* AlBiO3 (P4mm, #99), under an applied pressure of 10 GPa: PET-MAD-S 1.6 (machine-learned potential) volume 10.4 Å^3/atom
* Pt2V (Cmcm, #63): r²SCAN frequency of the lowest Γ-point optical mode (negative values denote imaginary frequencies) 65.10 cm-1
* SnPbSSe (R-3m, #166): PET-MAD-S 1.6 (machine-learned potential) heat of formation -0.55 eV per atom
* Al4Ga2AsSb5 (P3m1, #156): r²SCAN (remark: without LO-TO splitting) highest optical phonon frequency at Γ 356 cm-1